Calculated properties

| compound | space group | method | result |
|---|---|---|---|
| HfIrAl | Pnma, No. 62 | r2SCAN | field gradient Vzz (Hf) 11.9 ×10²¹ V/m²; field gradient's asymmetry (Hf) 0.02; quadrupole coupling size (Hf) 969 MHz; highest NQR line (Hf) 208 MHz; field gradient Vzz (Al) -1.51 ×10²¹ V/m²; field gradient's asymmetry (Al) 0.52 |
| KTlHgF6 | P312 | r2SCAN | field gradient Vzz (K) 0.27 ×10²¹ V/m²; field gradient's asymmetry (K) 0.00; quadrupole coupling size (K) 0.398 MHz; highest NQR line (K) 0.199 MHz; field gradient Vzz (Tl) 11.7 ×10²¹ V/m²; field gradient's asymmetry (Tl) 0.00 |
| LiAgZrF6 | P-31c | r2SCAN | field gradient Vzz (Li) -0.054 ×10²¹ V/m²; field gradient's asymmetry (Li) 0.00; quadrupole coupling size (Li) 0.053 MHz; highest NQR line (Li) 0.026 MHz; field gradient Vzz (Ag) -0.155 ×10²¹ V/m²; field gradient's asymmetry (Ag) 0.00 |
| BaAg4Si2 | Cmmm, No. 65 | r2SCAN | field gradient Vzz (Ba) 3.04 ×10²¹ V/m²; field gradient's asymmetry (Ba) 0.29; quadrupole coupling size (Ba) 17.3 MHz; highest NQR line (Ba) 8.79 MHz; field gradient Vzz (Si) 2.59 ×10²¹ V/m²; field gradient's asymmetry (Si) 0.11 |
| bismuth orthoniobate | Cmc21, No. 36 | r2SCAN | field gradient Vzz (Bi) -21.0 ×10²¹ V/m²; field gradient's asymmetry (Bi) 0.21; quadrupole coupling size (Bi) 214 MHz; highest NQR line (Bi) 35.5 MHz; field gradient Vzz (Nb) 4.45 ×10²¹ V/m²; field gradient's asymmetry (Nb) 0.36 |
| Na2LiTlCl4 | Cmcm | r2SCAN+rVV10 | field gradient Vzz (Na) 0.26 ×10²¹ V/m²; field gradient's asymmetry (Na) 0.05; quadrupole coupling size (Na) 0.661 MHz; highest NQR line (Na) 0.330 MHz; field gradient Vzz (Li) 0.017 ×10²¹ V/m²; field gradient's asymmetry (Li) 0.10 |
| ScMnSi | P4/nmm, No. 129 | r2SCAN | field gradient Vzz (Sc) -0.65 ×10²¹ V/m²; field gradient's asymmetry (Sc) 0.00; quadrupole coupling size (Sc) 3.44 MHz; highest NQR line (Sc) 0.738 MHz; field gradient Vzz (Mn) 1.05 ×10²¹ V/m²; field gradient's asymmetry (Mn) 0.00 |
| Y2HfCo2 | Immm | r2SCAN | field gradient Vzz (Y) 4.93 ×10²¹ V/m²; field gradient's asymmetry (Y) 0.54; field gradient Vzz (Hf) 19.2 ×10²¹ V/m²; field gradient's asymmetry (Hf) 0.24; quadrupole coupling size (Hf) 1565 MHz; highest NQR line (Hf) 333 MHz |
| Zr3CoNiPtAl3 | P-6 | r2SCAN | field gradient Vzz (Zr) 5.03 ×10²¹ V/m²; field gradient's asymmetry (Zr) 0.10; quadrupole coupling size (Zr) 21.4 MHz; highest NQR line (Zr) 6.41 MHz; field gradient Vzz (Co) 8.00 ×10²¹ V/m²; field gradient's asymmetry (Co) 0.00 |
| MgBeS2 | I-42d, No. 122 | r2SCAN | field gradient Vzz (Mg) 0.91 ×10²¹ V/m²; field gradient's asymmetry (Mg) 0.00; quadrupole coupling size (Mg) 4.36 MHz; highest NQR line (Mg) 1.31 MHz; field gradient Vzz (Be) -0.032 ×10²¹ V/m²; field gradient's asymmetry (Be) 0.00 |
| YMgIr2Ga2 | P-3m1, No. 164 | r2SCAN | field gradient Vzz (Y) -3.53 ×10²¹ V/m²; field gradient's asymmetry (Y) 0.00; field gradient Vzz (Mg) 1.63 ×10²¹ V/m²; field gradient's asymmetry (Mg) 0.00; quadrupole coupling size (Mg) 7.84 MHz; highest NQR line (Mg) 2.35 MHz |
| PuAu2Si2 | I4/mmm, No. 139 | r2SCAN | field gradient Vzz (Si) 0.70 ×10²¹ V/m²; field gradient's asymmetry (Si) 0.14 |
| La2Rh4Ga3Sn | P-4m2, No. 115 | r2SCAN | field gradient Vzz (La) 1.72 ×10²¹ V/m²; field gradient's asymmetry (La) 0.34; quadrupole coupling size (La) 8.56 MHz; highest NQR line (La) 1.81 MHz; field gradient Vzz (Sn) -7.00 ×10²¹ V/m²; field gradient's asymmetry (Sn) 0.00 |
| La2NiTiS5 | Cmc21, No. 36 | r2SCAN | field gradient Vzz (Ni) -2.82 ×10²¹ V/m²; field gradient's asymmetry (Ni) 0.84; quadrupole coupling size (Ni) 11.0 MHz; highest NQR line (Ni) 6.13 MHz; field gradient Vzz (Ti) -4.11 ×10²¹ V/m²; field gradient's asymmetry (Ti) 0.83 |
| Sc2MnNiGa4 | Amm2, No. 38 | r2SCAN | field gradient Vzz (Mn) -1.63 ×10²¹ V/m²; field gradient's asymmetry (Mn) 0.21; quadrupole coupling size (Mn) 13.0 MHz; highest NQR line (Mn) 3.87 MHz; field gradient Vzz (Ni) 3.33 ×10²¹ V/m²; field gradient's asymmetry (Ni) 0.66 |
| Mg2CdZn2Te5 | I-4m2, No. 119 | r2SCAN+rVV10 | field gradient Vzz (Zn) 0.92 ×10²¹ V/m²; field gradient's asymmetry (Zn) 0.24; quadrupole coupling size (Zn) 2.71 MHz; highest NQR line (Zn) 0.805 MHz |
| Na2Tl(CO3)(PO4) | P21/m | r2SCAN | field gradient Vzz (Na) 0.84 ×10²¹ V/m²; field gradient's asymmetry (Na) 0.78; quadrupole coupling size (Na) 2.12 MHz; highest NQR line (Na) 1.16 MHz; field gradient Vzz (Tl) 7.88 ×10²¹ V/m²; field gradient's asymmetry (Tl) 0.81 |
| Sr2InTeS5 | Cmc21 | r2SCAN+rVV10 | field gradient Vzz (In) -2.68 ×10²¹ V/m²; field gradient's asymmetry (In) 0.15; quadrupole coupling size (In) 50.1 MHz; highest NQR line (In) 8.33 MHz; field gradient Vzz (Te) -61.9 ×10²¹ V/m²; field gradient's asymmetry (Te) 0.15 |
| Sc2MoRu5B2 | P4/mbm, No. 127 | r2SCAN | field gradient Vzz (Sc) 2.04 ×10²¹ V/m²; field gradient's asymmetry (Sc) 0.89; quadrupole coupling size (Sc) 10.8 MHz; highest NQR line (Sc) 2.13 MHz; field gradient Vzz (Mo) -3.56 ×10²¹ V/m²; field gradient's asymmetry (Mo) 0.00 |
| YNiSn2 | Cmcm, No. 63 | r2SCAN | field gradient Vzz (Y) 4.26 ×10²¹ V/m²; field gradient's asymmetry (Y) 0.33; field gradient Vzz (Ni) 1.29 ×10²¹ V/m²; field gradient's asymmetry (Ni) 0.86; quadrupole coupling size (Ni) 5.06 MHz; highest NQR line (Ni) 2.83 MHz |
| SrLaRh | P3m1, No. 156 | r2SCAN+rVV10 | field gradient Vzz (Sr) -0.22 ×10²¹ V/m²; field gradient's asymmetry (Sr) 0.00; quadrupole coupling size (Sr) 1.59 MHz; highest NQR line (Sr) 0.265 MHz; field gradient Vzz (La) 0.85 ×10²¹ V/m²; field gradient's asymmetry (La) 0.00 |
| KHo(SO4)2·H2O | P21/c, No. 14 | r2SCAN | field gradient Vzz (K) -0.97 ×10²¹ V/m²; field gradient's asymmetry (K) 0.92; quadrupole coupling size (K) 1.41 MHz; highest NQR line (K) 0.800 MHz |
| LiAgPbCl6 | P-31c, No. 163 | r2SCAN+rVV10 | field gradient Vzz (Li) -0.013 ×10²¹ V/m²; field gradient's asymmetry (Li) 0.00; quadrupole coupling size (Li) 0.013 MHz; highest NQR line (Li) 0.006 MHz; field gradient Vzz (Ag) -1.76 ×10²¹ V/m²; field gradient's asymmetry (Ag) 0.00 |
| Sr2NiSn2 | C2/m, No. 12 | r2SCAN | field gradient Vzz (Ni) 1.01 ×10²¹ V/m²; field gradient's asymmetry (Ni) 0.34; quadrupole coupling size (Ni) 3.96 MHz; highest NQR line (Ni) 2.02 MHz |
| ordered Hg0.5Cd0.5Te | P-4m2, No. 115 | r2SCAN+rVV10 | field gradient Vzz (Cd) 0.23 ×10²¹ V/m²; field gradient's asymmetry (Cd) 0.00; field gradient Vzz (Te) 7.99 ×10²¹ V/m²; field gradient's asymmetry (Te) 0.99 |
| Cs2KTaTe4 | I-42m, No. 121 | r2SCAN+rVV10 | field gradient Vzz (Cs) -9.98 ×10²¹ V/m²; field gradient's asymmetry (Cs) 0.49; quadrupole coupling size (Cs) 0.828 MHz; highest NQR line (Cs) 0.173 MHz; field gradient Vzz (K) -2.34 ×10²¹ V/m²; field gradient's asymmetry (K) 0.00 |
| C30H48O2 | P-1, No. 2 | r2SCAN+rVV10 | field gradient Vzz (O) 16.8 ×10²¹ V/m²; field gradient's asymmetry (O) 0.65; quadrupole coupling size (O) 10.4 MHz; highest NQR line (O) 2.92 MHz |
| AlSiSe3 | P-31m | r2SCAN+rVV10 | field gradient Vzz (Al) -0.22 ×10²¹ V/m²; field gradient's asymmetry (Al) 0.00; quadrupole coupling size (Al) 0.785 MHz; highest NQR line (Al) 0.236 MHz; field gradient Vzz (Si) -4.01 ×10²¹ V/m²; field gradient's asymmetry (Si) 0.00 |
| SrMgAg2Sn2 | P-3m1 | r2SCAN | field gradient Vzz (Sr) -0.10 ×10²¹ V/m²; field gradient's asymmetry (Sr) 0.00; quadrupole coupling size (Sr) 0.724 MHz; highest NQR line (Sr) 0.121 MHz; field gradient Vzz (Mg) 0.33 ×10²¹ V/m²; field gradient's asymmetry (Mg) 0.00 |
| trisodium hexachlororhodate | P-31c, No. 163 | r2SCAN | field gradient Vzz (Rh) 0.30 ×10²¹ V/m²; field gradient's asymmetry (Rh) 0.00; field gradient Vzz (Cl) 18.2 ×10²¹ V/m²; field gradient's asymmetry (Cl) 0.10; quadrupole coupling size (Cl) 36.0 MHz; highest NQR line (Cl) 18.1 MHz |
| Sc2W2Si2C | C2/m, No. 12 | r2SCAN | field gradient Vzz (Si) 2.93 ×10²¹ V/m²; field gradient's asymmetry (Si) 0.58; field gradient Vzz (C) -3.42 ×10²¹ V/m²; field gradient's asymmetry (C) 0.38 |
| 2H-SiC | P63mc | r2SCAN | field gradient Vzz (Si) 0.34 ×10²¹ V/m²; field gradient's asymmetry (Si) 0.00; field gradient Vzz (C) 0.20 ×10²¹ V/m²; field gradient's asymmetry (C) 0.00 |